First-principles data

Al(CH₃)₂Cl(ads) → Al(CH₃)₂(ads) + Cl(ads) on RhAl(110) with mixed Al/Rh termination
functional: rev-vdW-DF2
remark: this method puts whole depositions too far uphill
ΔE_rxn (species adsorbed separately): 0.08 eV

clean (111) facet of Cu, reaction Ru(EtCp)2 → Ru(EtCp)* + EtCp* (Ru(EtCp)2 = bis(ethylcyclopentadienyl)ruthenium) at a full inhibitor layer of 1-octanethiol (bound by OctSH → C8H17S* + ½ H2; 6.1 per nm²), lateral cell area 1.48 nm², under 10 Pa of gas
functional: transition-state theory on r²SCAN+rVV10
remark: not checked against measurements; from a constrained structure, not a true saddle; the inhibitors move aside, over an unknown barrier; with estimated vibrations
log₁₀ of the Arrhenius prefactor for the surface reaction starting from the adsorbed state, in s⁻¹, at 250 °C: 13.9
log10(k/s⁻¹) from the adsorbed state at 250 °C: -106.6

InGaZnO₄ in the amorphous state, O atom (neighbours Ga at 1.87 Å (which has 4 O), Zn at 2.09 Å (3 O), In at 2.09 Å (6 O); 3.26 Å from the defect) at an O vacancy (charge 0; the missing O was bonded to 2 Ga and 1 Zn; nearest metals Ga at 2.3 Å, Zn at 2.7 Å, Ga at 3.1 Å, Ga at 3.2 Å and Zn at 3.5 Å)
functional: LAK on r²SCAN geometries
remark: such values missed their lab check; a learned potential made the glass; includes a lasting rearrangement of the glass
¹⁷O quadrupolar coupling constant C_Q: 3.53 MHz
EFG tensor asymmetry: 0.67

interstitial hydrogen near the SiO₂/Si(111) heterointerface, host a-SiO₂, depth from interface 2: 0.1 Å, bonded neighbors: 2 Si at q = +1, 1 Si at q = -1
functional: TASK
remark: one site in one model; a metastable level in HSE06; the same calculation in HSE06 missed its lab check
(+1/0) charge transition level above the Si VBM: 0.71 eV
(0/-1) charge transition level above the Si VBM: 0.61 eV

monoclinic ZrO₂ (space group P2₁/c), platinum-for-zirconium substitution, charge -2, atom: Zr with 7 O at 1.96 to 2.30 Å, 4.1 Å from the defect
functional: PBEsol ΔSCF on r²SCAN geometries
remark: such values missed their lab check, which had only other elements
Zr 3d core-level binding energy shift from the defect-free crystal: -0.65 eV

Si-on-C substitutional center near the interface of SiO₂ with the polar basal planes of 4H-SiC, interface 2: SiO₂ on the (000-1) C-polar face of 4H-SiC, site 0.4 Å into the 4H-SiC, 4 Si neighbours
functional: TASK
remark: one site in one model; a metastable level in HSE06; includes a wider rearrangement of the stack; not converged with the cell's size; the same calculation in HSE06 missed its lab check
thermodynamic charge-state transition energy (-1/-2) measured from the valence band top of 4H-SiC: 2.55 eV

CH₂CHN(ads) → CHCHN(ads) + H(ads) on NiAl(110) with mixed Al/Ni termination
functional: optB88-vdW//rev-vdW-DF2
remark: not checked against measurements
ΔE_rxn (species adsorbed separately): 0.31 eV

reaction Mo(PhEt)* → Mo* + PhEt* on Mo(110), PhEt: ethylbenzene
functional: harmonic transition-state theory on optB88-vdW//rev-vdW-DF2
remark: the same calculation in rev-vdW-DF2 missed its lab check on barriers
lg(k_fwd/s⁻¹) at 200 °C: 8.8
lg(k_fwd/s⁻¹) at 300 °C: 9.6
lg(k_fwd/s⁻¹) at 400 °C: 10.1
log10 kb (s⁻¹ per site, unit coverages) at 300 °C: 8.7

AlH3(N(CH3)3) adsorbed on Rh(111) precovered with 6.0 Cl per nm², simulation cell of 1.01 nm² in the surface plane
functional: RPBE//rev-vdW-DF2
remark: the same calculation in rev-vdW-DF2 missed its lab check on clean surfaces; an adsorbed state may be short-lived; it may split as it lands
adsorption energy (negative values indicate binding): -2.12 eV
change in E_ads with respect to the pristine surface (positive = less strongly bound): 0.71 eV

gas-phase ion-pair formation e⁻ + TiMe4 → TiMe3⁺ + CH3⁻ + e⁻
functional: r²SCAN-D4//ωB97X-D3(BJ)
remark: not checked against measurements
thermodynamic threshold energy at 0 K: 9.58 eV

Br loss from TaBr₂* to give TaBr* and Br* on the N-terminated (10-11) facet of epsilon-TaN
functional: rev-vdW-DF2
remark: this method puts whole depositions too far uphill
ΔE_rxn (species adsorbed separately): -0.38 eV

one Rh atom on free-standing intact monolayer h-BN under 2% biaxial tension
functional: r²SCAN+rVV10
remark: this method missed its lab check
Eb at the lowest-energy site, relative to the free atom (positive = bound): 1.15 eV
ETS (through-sheet penetration, free atom = 0): 4.53 eV
ΔE at the most stable site vs. bulk Rh: 4.64 eV
relative energy of the pass-through transition state (zero: Rh atom in its bulk): 10.31 eV

h-BN (monolayer, free-standing), defect: Ga_N
functional: HSE06
remark: a further charge may be stable
q at EF = E_VBM + Eg/2: 0.00 e
most positive stable charge state: 1 e
q_min (stable charge states): -1 e

I_Ni defect 3.8 Å beneath the Si-terminated (111) surface of NiSi₂, iodine relaxes away from the ideal site
functional: r²SCAN+rVV10 on rescaled rev-vdW-DF2 geometries
remark: the same calculation in rev-vdW-DF2 missed its lab check on pure metals; a host atom moved far off its site; metastable, as a structure with a displaced host atom lies lower
energy to replace nickel with iodine, using ferromagnetic solid nickel and gas-phase HI minus ½ H₂ as reservoirs: 7.37 eV

wurtzite GaN, nickel-for-gallium substitution, net spin moment: 3 μB for charge 0, 2 μB for charge -1
functional: HSE06
remark: such values missed their lab check
E_rel (q = 0, from the q = -1 geometry): 0.54 eV
electron–phonon coupling strength (Huang–Rhys factor) in charge state 0, from the geometry of charge state -1: 8.6
ħΩ (charge 0, 0/-1 configuration coordinate): 56 meV
E_rel (q = -1, from the q = 0 geometry): 0.55 eV
electron–phonon coupling strength (Huang–Rhys factor) in charge state -1, from the geometry of charge state 0: 9.0
ħΩ (charge -1, 0/-1 configuration coordinate): 55 meV

dipolar dissociation (DD) channel e⁻ + Ti(OH)₄ → [OH]⁻ + [Ti(OH)₃]⁺ + e⁻ (gas phase)
functional: CCSD(T)//ωB97X-D3(BJ)
remark: not checked against measurements
thermodynamic threshold energy at 0 K: 10.17 eV

polar o-Hf₀.₅Zr₀.₅O₂ with 3.12% of the cations replaced by Sr and 1.56% of the O sites left vacant as compensation, (111) layer strained biaxially by +2%, random alloy modelled by a single Zr₁₆Hf₁₅SrO₆₃ SQS, no domain walls, long axis as 1 and polarization direction as 3, fluorite taken as the nonpolar reference
functional: LDA
remark: not checked against measurements
effective thin-film piezoelectric coefficient d33,f (substrate-clamped, along the surface normal): -0.01 pm/V

the reaction CH2C* + O* → CHC* + OH* on Ru(10-15)
functional: rev-vdW-DF2
TS C···H distance (bond cleavage): 1.57 Å
forming H-O bond distance at the TS: 1.40 Å
ν_imag of the transition state (magnitude, slab frozen): 1564 1/cm
net Bader charge on the adsorbate in the activated complex: -1.36 e
E_ZPE(TS) − E_ZPE(IS): -0.12 eV

Si–Si bond cleavage in the silicon cluster model SiH₂(SiH₃)-SiH₃ by HF₂⁻ in the presence of NH₄⁺ in aqueous solution, associative reaction path, 1 M etchant as a preformed complex, 3 added explicit waters
functional: ωB97M-V/SMD//B3LYP-D4
remark: this method missed its lab check
activation free energy at 25 °C (largest rise from the reactants or any earlier minimum): 101.5 kJ mol⁻¹
log10 of the per-bond transition state theory rate in s⁻¹ at 25 °C with 1 M preformed etchant complex: -5.0

hydroxylated m-HfO₂(-111) with terminal and bridging OH coverages of 2.3 and 2.3 nm⁻², surface Hf atom (bonded to 7 O; 2.2 Å below the surface's top heavy atom; one of 3 alike)
functional: PBEsol ΔSCF on r²SCAN+rVV10 geometries
remark: its lab check passed, but had no case like this; its calibration, in a metal, may not carry over; less sure for a transition metal in a compound
Hf 4f7/2 CEBE (vs. vacuum, calibrated to one measured line): 21.22 eV

SiMeCl3 adsorbed on α-cristobalite SiO2(101) with 4.9 single silanols per nm², coverage 0.61 per nm², intact
functional: rev-vdW-DF2//r²SCAN+rVV10
remark: the same calculation in r2SCAN+rVV10 missed its lab check
E_ads (negative for stable adsorption): -0.42 eV

[SbF(OH)₅]⁻ + HF = [SbF₂(OH)₄]⁻ + H₂O (aqueous)
functional: DLPNO-CCSD(T)/CBS//B3LYP-D4 plus ωB97M-V/SMD solvation with no outer waters
remark: not checked against measurements, and ωB97M-V/SMD's mean absolute error on binding constants is 8.1 log units
log10 equilibrium constant (25 °C): 7.4

Sr₃Tl₅ (space group Cmcm), r²SCAN meta-GGA geometry, axes labelled c, a, b from longest to shortest
functional: r²SCAN + Boltzmann transport with a constant mean free path
remark: not checked against measurements
transverse orbital magnetoresistance Δρ/ρ at Bλ = 100 T nm (averaged over three axes): 4.5 %
transverse orbital magnetoresistance Δρ/ρ at Bλ = 1000 T nm (averaged over three axes): 83 %
relative resistivity change from orbital motion in a longitudinal magnetic field, averaged over three axes at Bℓ = 100 T nm: 2.5 %
relative resistivity change from orbital motion in a longitudinal magnetic field, averaged over three axes at Bℓ = 1000 T nm: 37 %

beta-Ga₂O₃ (space group C2/m), vacant oxygen site complexed with a nitrogen-for-oxygen substitution, in the lowest-energy configuration along its migration path
functional: PBEsol
remark: a rival form or path lies close; not checked against measurements
lowest of the three principal elastic dipole components, charge -1, Fermi level pinned to the VBM (positive = lattice dilation): -6.1 eV
intermediate principal component of the defect elastic dipole in charge state -1, Fermi energy at the valence-band maximum, positive for a defect that expands the host: 1.4 eV
highest principal component of the elastic dipole tensor, P_max (charge state -1, Fermi level at the valence band maximum, positive for expansion of the host): 5.1 eV